Calculated properties

At the hybrid DFT (HSE06) level, Cm2SiO4(CO3) in P-1 shows a calculated smallest direct band-gap energy E_g,dir of 6.40 eV and a calculated band gap with SOC of 5.73 eV. According to r²SCAN+U+rVV10, (NH4)2CrF6 in P-3m1 has an occupation n_2p per F atom of 5.6 and a mean energy of the filled fluorine 2p states measured from the valence band edge of -2.92 eV. At the r²SCAN+rVV10 level, Na2BaH4 in Cmcm shows an avg. Bader charge (Na) of 0.83 e, an avg. Bader charge (Ba) of 1.40 e and an avg. Bader charge (H) of -0.76 e. At the r²SCAN shifted to the HSE06 gap level, LaYO3 in P21/m shows a direct absorption onset at α = 1 μm⁻¹ of 4.73 eV, a calculated E_onset − E_g of 0.52 eV, a direct absorption onset at α = 10 μm⁻¹ of 6.04 eV, an α_direct at λ = 589 nm of 0.00 per μm and an ideal solar cell efficiency for a 0.5 μm thick absorber with direct absorption only of 0.0 %. At the DFT (r2SCAN) level, Nd2WC2 in P42/mnm shows a rigidity modulus of 75.2 GPa, a Young modulus of 191 GPa, a Poisson's ratio σ of 0.27, a volumetric mass density of 9.37 g/cm³, a B of 138 GPa and an elastic anisotropy (universal index) of 0.12. According to DFT (r2SCAN), La2Mg7 in R-3m has a reflectivity at 450 nm of 57 %, a reflectivity at 550 nm of 65 %, a reflectivity at 633 nm of 68 % and a reflectivity at 650 nm of 68 %. According to DFT (r2SCAN), Sc6IrSb2 in P-62m has a Fermi-level DOS projected onto Sc 3d orbitals (per eV per Sc atom) of 0.68, a Fermi-level DOS projected onto Ir 5d orbitals (per eV per Ir atom) of 0.24, a Fermi-level DOS projected onto Sb 5s orbitals (per eV per Sb atom) of 0.008 and a Fermi-level DOS projected onto Sb 5p orbitals (per eV per Sb atom) of 0.058. At the DFT (r2SCAN) level, MgPt5Te in P4/mmm shows a rigidity modulus of 64.7 GPa, a Young modulus of 174 GPa, a Poisson's ratio σ of 0.34, a volumetric mass density of 15.7 g/cm³, a B of 182 GPa and an elastic anisotropy (universal index) of 0.33. At the DFT (r2SCAN) level, Zr3PtAu2Al3 in P-62m shows an ε_2 at 0.5 eV excluding the intraband (Drude) term of 24, an ε_2 at 0.75 eV excluding the intraband (Drude) term of 37, an ε_2 at 1 eV excluding the intraband (Drude) term of 37, an ε_2 at 1.25 eV excluding the intraband (Drude) term of 33, an ε_2 at 1.5 eV excluding the intraband (Drude) term of 24 and an ε_2 at 2 eV excluding the intraband (Drude) term of 23. At the DFT (r2SCAN) level, Y2CuSn3 in Fmmm shows a bandwidth of hyperbolic dispersion of 0.00 eV and a ⟨ε_2^inter⟩ (800–2500 nm) of 24. According to r²SCAN+rVV10, C30H40FeN2S6 in P-1 has a distance between the nearest hydrogen and carbon atoms of 1.09 angstrom, a distance between the nearest nitrogen and carbon atoms of 1.36 angstrom, a nearest-neighbour C–C distance of 1.40 angstrom, a distance between the nearest carbon and sulfur atoms of 1.66 angstrom and a distance between the nearest iron and carbon atoms of 2.05 angstrom. At the DFT (r2SCAN) level, NbPd6Te in P4/mmm shows a second-order elastic constant C11 of 229 GPa, a second-order elastic constant C12 of 136 GPa, a second-order elastic constant C13 of 121 GPa, a second-order elastic constant C33 of 195 GPa, a second-order elastic constant C44 of 27.5 GPa and a second-order elastic constant C66 of 88.4 GPa. According to r²SCAN+rVV10, Rb2CdPaSe4 in P2/m has an E_f of -1.38 eV atom⁻¹. At the DFT (r2SCAN) level, La8RuAl2 in C2/m shows a Fermi-level DOS projected onto La 5d orbitals (per eV per La atom) of 0.80, a Fermi-level DOS projected onto La 4f orbitals (per eV per La atom) of 0.096, a Fermi-level DOS projected onto Ru 4d orbitals (per eV per Ru atom) of 0.38 and a Fermi-level DOS projected onto Al 3p orbitals (per eV per Al atom) of 0.19. At the DFT (r2SCAN) level, Nb2Fe3Ir in R-3m shows a plasma frequency ω_p of 2.60 eV, a root-mean-square Fermi velocity of 1.96 ×10⁵ m/s, a bulk resistivity × electron mean free path of 15.9 ×10⁻¹⁶ Ω m², a lowest plasma frequency ω_p of 2.44 eV, an ω_p,max of 2.68 eV and a product of bulk resistivity and mean free path (ρ_0λ) along the optimal axis of 15.1 ×10⁻¹⁶ Ω m². At the DFT (r2SCAN) level, Ba6Re2ON6 in R-3 shows an incompressibility of 58 GPa.